At the HSE06 level, LiAcTeF2 (R3m) shows a cell volume per atom of 20 Å³ per atom.
At the r2SCAN linear response, Monte Carlo level, KNiF2 (P4/mmm) shows an antiferromagnetic ordering temperature T_N from linear-response exchange parameters of 125 K.
At the r2SCAN level, Ca2Ni3Ru3B4 (Imm2) shows a cell volume per atom of 12 Å³ per atom.
According to r2SCAN+U, LiMnGa2O5 (C2/m) has a ρ of 5.08 g cm⁻³ and an energy above the lowest-energy combination of other phases of 38 meV per atom.
At the HSE06 level, lithium strontium vanadate (I-4) shows a calculated Eg (direct) of 5.27 eV.
At the r2SCAN level, K2Mn2O3 (P21/c) shows a formation energy per atom of -1.7 eV per atom.
At the r2SCAN level, YZnSn (P63/mmc) shows a shear modulus of 49 GPa and a Young's modulus (Y) of 119 GPa.
According to HSE06, barium orthosilicate (Imm2) has a formation energy per atom of -2.9 eV per atom. As measured, Ba2SiO4 (Pnma) has a formation enthalpy of -2287.8 kJ/mol (298 K).
At the HSE06 level, W3Te2S4 (Cm) shows a calculated Eg (direct) of 1.52 eV.
At the r2SCAN+D4 level, aluminum oxychloride (Pmmn) (orbitals: Al Cl O) shows an O p contribution to the monolayer valence band maximum of 0.0 %, an Al s-orbital character of the CBM in the freestanding monolayer of 55 %, an Al p contribution to the monolayer conduction band minimum of 2 %, a Cl s-orbital character of the CBM in the freestanding monolayer of 9 %, a Cl p contribution to the monolayer conduction band minimum of 10 % and an O s-orbital character of the CBM in the freestanding monolayer of 13 %.
According to r2SCAN+rVV10, NaAgThS3 (C2/m) has a formation energy per atom of -1.5 eV per atom.
At the HSEsol level, Zn2GeSe4 (I-4) shows a calculated E_gap of 2.0 eV.
According to r2SCAN, Ba5IrCdPb (Fmmm) has a net spin moment of 0.0 Bohr magnetons per atom.
At the r2SCAN level, Zr7Zn2Te2 (C2/m) shows a shear modulus of 49 GPa and a Young's modulus (Y) of 127 GPa.
According to r2SCAN, TiCrBeB3 (Pbam) has a cell volume per atom of 8 Å³ per atom.
According to r2SCAN+rVV10, strontium zirconium selenide (Pnma) has a formation energy per atom of -1.9 eV per atom.
At the HSE06 level, TiSi3O8 (P3221) shows a net spin moment of 0.0 Bohr magnetons per atom.
According to r2SCAN, on the structure from r2SCAN, TaO2 (P21/c) has a high-frequency dielectric constant calculated with r2SCAN of 10.38.
According to r2SCAN, beryllium tetrafluoroborate (P-4) has a cell volume per atom of 12 Å³ per atom.
At the constrained RPA (on PBEsol's bands without spin) level, Rb2NiF5 (P4/mmm) shows a partially screened Coulomb interaction U of the frontier d bands (cRPA) of 6.7 eV, an intra-atomic exchange parameter J_cRPA for the frontier d states of 0.49 eV, a cRPA U/W ratio of the frontier d bands of 2.95 and a ratio of the intersite electron-transfer energy cost to the hopping-induced orbital broadening of 4.31.
According to r2SCAN+U, Mn2FeO6 (P21/c) has a calculated E_gap of 0.7 eV.
According to r2SCAN, TlGa(SO4)2 (P321) has a ρ of 4.44 g cm⁻³, an energy above the lowest-energy combination of other phases of 46 meV per atom and a cohesive energy of the solid of 4.32 eV per atom.
At the r2SCAN level, Cs2U3Si2O13 (R-3m) shows a formation energy per atom of -3.1 eV per atom.
At the r2SCAN+U level, CuCrO(AsO4) (C2/c) shows a ρ of 5.02 g cm⁻³ and an energy above the lowest-energy combination of other phases of 20 meV per atom.
At the r2SCAN level, BiMnO3 (C2/c) shows a formation energy per atom of -1.7 eV per atom.
At the r2SCAN+U level, CoV3O6 (P1) (remark: the magnetic order is undecided) shows a maximum atomic magnetic moment μ_max of 2.53 Bohr magnetons and a magnetization of 0.23 T.
At the r2SCAN level, CoNiBe2 (P4/mmm) shows a ρ of 6.59 g cm⁻³, an energy above the lowest-energy combination of other phases of -13 meV per atom, a cohesive energy of the solid of 4.59 eV per atom and a density of states at the Fermi energy of 0.39 per eV per atom.
At the HSE06 level, TiOSe (Pmmn) shows a calculated Eg (direct) of 1.82 eV.
According to r2SCAN+rVV10, LaTiO3(OH) (Aem2) has a cell volume per atom of 12 Å³ per atom.
According to r2SCAN+rVV10, NaMg2TlBi2 (P4mm) has a net spin moment of 0.0 Bohr magnetons per atom.
According to an optimally tuned hybrid (PBE-based), LiThON (R-3m) has a tuned fraction of short-range exact exchange of 17.8 % and a quadratic spread of the Wannier function used to tune the functional of 2.11 Å².
At the r2SCAN+rVV10 level, platinum dioxide (Pbcn) shows a calculated Eg (direct) of 0.74 eV.